Simulation summary

compound; symmetry; method; computed E_gap [eV]
InGaSe3; Cmc2_1; r²SCAN+rVV10; 0.6